Q: What does r2SCAN+rVV10 give for C9H10N2O5 (P-1)?
A: The electron density-of-states effective mass is 4.0 m₀, the effective density of states for electrons at T = 300 K is 2e+20 cm^-3, the E_CB2 − E_CB1 is 0.30 eV, the hole effective mass m_h* is 4.9 m₀, the density of states effective mass of holes is 6.3 m₀ and the N_v at 300 K is 3.9e+20 cm^-3.

Q: What does r2SCAN+U give for Ag₂Mn₂Fe(PO₄)₃ (C2, No. 5)?
A: The electron density-of-states effective mass is 8.0 m₀, the effective density of states for electrons at T = 300 K is 5.6e+20 cm^-3, the energy distance to the next-lowest conduction band with the same spin orientation is 0.00 eV, the spin splitting between the conduction band edges is 1.40 eV, the hole effective mass m_h* is 7.6 m₀ and the density of states effective mass of holes is 5.6 m₀.

Task: estimate the r2SCAN+rVV10 result for Tl₂Sc₂SnS₆ (C2/m, No. 12).
Answer: electron density-of-states effective mass 1.2 m₀, effective density of states for electrons at T = 300 K 3.5e+19 cm^-3, E_CB2 − E_CB1 1.27 eV, hole effective mass m_h* 0.59 m₀, density of states effective mass of holes 1.2 m₀ and N_v at 300 K 3.3e+19 cm^-3

Task: estimate the r2SCAN result for CsCuCdF₆ (Imma, No. 74).
Answer: electron density-of-states effective mass 8.4 m₀, effective density of states for electrons at T = 300 K 6.1e+20 cm^-3, energy distance to the next-lowest conduction band with the same spin orientation 0.38 eV, hole effective mass m_h* 2.3 m₀, density of states effective mass of holes 4.7 m₀ and N_v at 300 K 2.6e+20 cm^-3

Q: What does r2SCAN+rVV10 give for Rb₂Ag₂PuTe₄ (C2/m, No. 12)?
A: The electron density-of-states effective mass is 5.6 m₀, the effective density of states for electrons at T = 300 K is 3.3e+20 cm^-3, the energy distance to the next-lowest conduction band with the same spin orientation is 0.00 eV, the hole effective mass m_h* is 1.1 m₀, the density of states effective mass of holes is 1.9 m₀ and the N_v at 300 K is 6.7e+19 cm^-3.

Q: What does r2SCAN give for KH₂PO₃S (Cm, No. 8)?
A: The electron density-of-states effective mass is 0.46 m₀, the effective density of states for electrons at T = 300 K is 7.8e+18 cm^-3, the E_CB2 − E_CB1 is 1.47 eV, the hole effective mass m_h* is 7.4 m₀, the density of states effective mass of holes is 13 m₀ and the N_v at 300 K is 1.2e+21 cm^-3.

Task: estimate the r2SCAN+U result for BaMnAlF7 (C2/c).
Answer: electron density-of-states effective mass 0.38 m₀, effective density of states for electrons at T = 300 K 5.9e+18 cm^-3, energy distance to the next-lowest conduction band with the same spin orientation 0.24 eV, spin splitting between the conduction band edges 0.05 eV, density of states effective mass of holes 15 m₀ and N_v at 300 K 1.4e+21 cm^-3

Q: What does r2SCAN give for BaZrSi₂O₇ (C2, No. 5)?
A: The electron density-of-states effective mass is 3.1 m₀, the effective density of states for electrons at T = 300 K is 1.4e+20 cm^-3, the E_CB2 − E_CB1 is 0.19 eV, the hole effective mass m_h* is 3.4 m₀, the density of states effective mass of holes is 7.7 m₀ and the N_v at 300 K is 5.3e+20 cm^-3.

Q: What does r2SCAN+rVV10 give for RbAgCeBr₆ (P3̄1c, No. 163)?
A: The electron density-of-states effective mass is 37 m₀, the effective density of states for electrons at T = 300 K is 5.6e+21 cm^-3, the E_CB2 − E_CB1 is 0.00 eV, the hole effective mass m_h* is 17 m₀, the density of states effective mass of holes is 16 m₀ and the N_v at 300 K is 1.6e+21 cm^-3.

Task: estimate the r2SCAN result for K₃AgO₂ (Pnnm, No. 58).
Answer: electron density-of-states effective mass 0.95 m₀, effective density of states for electrons at T = 300 K 2.3e+19 cm^-3, E_CB2 − E_CB1 0.51 eV, hole effective mass m_h* 16 m₀, density of states effective mass of holes 23 m₀ and N_v at 300 K 2.8e+21 cm^-3

Q: What does r2SCAN give for Gd₂SnS₅ (Pbam, No. 55)?
A: The electron density-of-states effective mass is 0.25 m₀, the effective density of states for electrons at T = 300 K is 3.1e+18 cm^-3, the energy distance to the next-lowest conduction band with the same spin orientation is 1.06 eV, the hole effective mass m_h* is 1.0 m₀, the density of states effective mass of holes is 1.6 m₀ and the N_v at 300 K is 5e+19 cm^-3.

Task: estimate the r2SCAN+U result for BaVF₆ (P1̄, No. 2).
Answer: electron density-of-states effective mass 4.3 m₀, effective density of states for electrons at T = 300 K 2.3e+20 cm^-3, energy distance to the next-lowest conduction band with the same spin orientation 0.02 eV, spin splitting between the conduction band edges 0.75 eV, hole effective mass m_h* 28 m₀ and density of states effective mass of holes 14 m₀

Task: estimate the r2SCAN+U result for NiAl₂TeO₆ (C2/c, No. 15).
Answer: electron density-of-states effective mass 2.4 m₀, effective density of states for electrons at T = 300 K 9.2e+19 cm^-3, energy distance to the next-lowest conduction band with the same spin orientation 0.42 eV, hole effective mass m_h* 4.1 m₀, density of states effective mass of holes 6.7 m₀ and N_v at 300 K 4.4e+20 cm^-3

Task: estimate the r2SCAN result for Sr₂HfTiO₆ (Fm3̄m, No. 225).
Answer: electron density-of-states effective mass 2.5 m₀, effective density of states for electrons at T = 300 K 9.9e+19 cm^-3, E_CB2 − E_CB1 0.00 eV, hole effective mass m_h* 1.9 m₀, density of states effective mass of holes 5.6 m₀ and N_v at 300 K 3.3e+20 cm^-3

Task: estimate the r2SCAN result for Gd₃NbO₇ (Pnma, No. 62).
Answer: electron density-of-states effective mass 4.8 m₀, effective density of states for electrons at T = 300 K 2.7e+20 cm^-3, energy distance to the next-lowest conduction band with the same spin orientation 0.00 eV, hole effective mass m_h* 2.6 m₀, density of states effective mass of holes 3.1 m₀ and N_v at 300 K 1.3e+20 cm^-3

Task: estimate the r2SCAN result for Ra(OH)Br (Pnma, No. 62).
Answer: electron density-of-states effective mass 0.33 m₀, effective density of states for electrons at T = 300 K 4.8e+18 cm^-3, E_CB2 − E_CB1 0.72 eV, hole effective mass m_h* 2.2 m₀, density of states effective mass of holes 2.2 m₀ and N_v at 300 K 8.4e+19 cm^-3

Q: What does r2SCAN give for NaAlH₃BP₂O₁₀ (C2/c, No. 15)?
A: The electron density-of-states effective mass is 0.50 m₀, the effective density of states for electrons at T = 300 K is 9e+18 cm^-3, the E_CB2 − E_CB1 is 2.09 eV, the hole effective mass m_h* is 8.4 m₀, the density of states effective mass of holes is 12 m₀ and the N_v at 300 K is 1.1e+21 cm^-3.

Task: estimate the r2SCAN+U result for LaCrF₆ (Fm3̄m, No. 225).
Answer: electron density-of-states effective mass 28 m₀, effective density of states for electrons at T = 300 K 3.6e+21 cm^-3, energy distance to the next-lowest conduction band with the same spin orientation 0.00 eV, hole effective mass m_h* 15 m₀, density of states effective mass of holes 36 m₀ and N_v at 300 K 5.4e+21 cm^-3

Q: What does r2SCAN+U give for Na₃LiNiSeO₆ (C2, No. 5)?
A: The electron density-of-states effective mass is 0.36 m₀, the effective density of states for electrons at T = 300 K is 5.4e+18 cm^-3, the energy distance to the next-lowest conduction band with the same spin orientation is 1.94 eV, the spin splitting between the conduction band edges is 0.08 eV, the hole effective mass m_h* is 8.3 m₀ and the density of states effective mass of holes is 12 m₀.

Q: What does r2SCAN+rVV10 give for TlNdP₂S₇ (P2₁/c, No. 14)?
A: The electron density-of-states effective mass is 3.2 m₀, the effective density of states for electrons at T = 300 K is 1.4e+20 cm^-3, the E_CB2 − E_CB1 is 0.00 eV, the hole effective mass m_h* is 1.5 m₀, the density of states effective mass of holes is 2.0 m₀ and the N_v at 300 K is 7e+19 cm^-3.

Task: estimate the r2SCAN+rVV10 result for Cs2PbZn2S4 (C2/m).
Answer: electron density-of-states effective mass 0.77 m₀, effective density of states for electrons at T = 300 K 1.7e+19 cm^-3, E_CB2 − E_CB1 0.81 eV, hole effective mass m_h* 1.3 m₀, density of states effective mass of holes 2.2 m₀ and N_v at 300 K 8.3e+19 cm^-3

Q: What does r2SCAN give for BaScAsH₂ (Cmcm, No. 63)?
A: The electron density-of-states effective mass is 0.32 m₀, the effective density of states for electrons at T = 300 K is 4.5e+18 cm^-3, the E_CB2 − E_CB1 is 1.33 eV, the hole effective mass m_h* is 0.12 m₀, the density of states effective mass of holes is 0.43 m₀ and the N_v at 300 K is 7.1e+18 cm^-3.

Q: What does r2SCAN+rVV10 give for Na3ThTi2Te6 (C2/m)?
A: The electron density-of-states effective mass is 5.3 m₀, the effective density of states for electrons at T = 300 K is 3e+20 cm^-3, the energy distance to the next-lowest conduction band with the same spin orientation is 0.12 eV, the spin splitting between the conduction band edges is 0.27 eV, the hole effective mass m_h* is 1.3 m₀ and the density of states effective mass of holes is 1.8 m₀.

Task: estimate the r2SCAN+rVV10 result for C₄H₁₀N₁₄O₃ (P1̄, No. 2).
Answer: electron density-of-states effective mass 6.3 m₀, effective density of states for electrons at T = 300 K 4e+20 cm^-3, E_CB2 − E_CB1 0.08 eV, hole effective mass m_h* 6.6 m₀, density of states effective mass of holes 8.4 m₀ and N_v at 300 K 6.1e+20 cm^-3

Q: What does r2SCAN give for Ag₂PbTiF₈ (P2/m, No. 10)?
A: The electron density-of-states effective mass is 6.0 m₀, the effective density of states for electrons at T = 300 K is 3.7e+20 cm^-3, the E_CB2 − E_CB1 is 0.12 eV, the hole effective mass m_h* is 9.1 m₀, the density of states effective mass of holes is 13 m₀ and the N_v at 300 K is 1.2e+21 cm^-3.

Task: estimate the r2SCAN result for ZnPO₃F (P1̄, No. 2).
Answer: electron density-of-states effective mass 0.54 m₀, effective density of states for electrons at T = 300 K 9.9e+18 cm^-3, E_CB2 − E_CB1 1.42 eV, hole effective mass m_h* 3.5 m₀, density of states effective mass of holes 4.7 m₀ and N_v at 300 K 2.5e+20 cm^-3

Q: What does r2SCAN give for CsCa(N3)3·H2O (P-1)?
A: The electron density-of-states effective mass is 4.4 m₀, the effective density of states for electrons at T = 300 K is 2.3e+20 cm^-3, the E_CB2 − E_CB1 is 0.18 eV, the hole effective mass m_h* is 7.1 m₀, the density of states effective mass of holes is 7.1 m₀ and the N_v at 300 K is 4.7e+20 cm^-3.

Task: estimate the r2SCAN+U result for Ba₂VO₄ (Pnma, No. 62).
Answer: electron density-of-states effective mass 4.6 m₀, effective density of states for electrons at T = 300 K 2.5e+20 cm^-3, energy distance to the next-lowest conduction band with the same spin orientation 0.00 eV, spin splitting between the conduction band edges 0.59 eV, hole effective mass m_h* 17 m₀ and density of states effective mass of holes 14 m₀

Q: What does r2SCAN+U+rVV10 give for Ni(N₂H₅)₂(SO₄)₂ (P1̄, No. 2)?
A: The electron density-of-states effective mass is 17 m₀, the effective density of states for electrons at T = 300 K is 1.8e+21 cm^-3, the energy distance to the next-lowest conduction band with the same spin orientation is 0.19 eV, the hole effective mass m_h* is 5.2 m₀, the density of states effective mass of holes is 7.2 m₀ and the N_v at 300 K is 4.9e+20 cm^-3.

Task: estimate the r2SCAN+rVV10 result for CH₈N₃O₃P (P2₁, No. 4).
Answer: electron density-of-states effective mass 4.9 m₀, effective density of states for electrons at T = 300 K 2.7e+20 cm^-3, E_CB2 − E_CB1 0.08 eV, hole effective mass m_h* 11 m₀, density of states effective mass of holes 15 m₀ and N_v at 300 K 1.5e+21 cm^-3

Q: What does r2SCAN give for Zn₄SiS₆ (Cc, No. 9)?
A: The electron density-of-states effective mass is 0.27 m₀, the effective density of states for electrons at T = 300 K is 3.6e+18 cm^-3, the E_CB2 − E_CB1 is 0.99 eV, the hole effective mass m_h* is 0.96 m₀, the density of states effective mass of holes is 1.0 m₀ and the N_v at 300 K is 2.5e+19 cm^-3.

Q: What does r2SCAN+rVV10 give for C₄H₁₂ClP (P6₃mc, No. 186)?
A: The electron density-of-states effective mass is 0.60 m₀, the effective density of states for electrons at T = 300 K is 1.2e+19 cm^-3, the E_CB2 − E_CB1 is 0.48 eV, the hole effective mass m_h* is 18 m₀, the density of states effective mass of holes is 25 m₀ and the N_v at 300 K is 3e+21 cm^-3.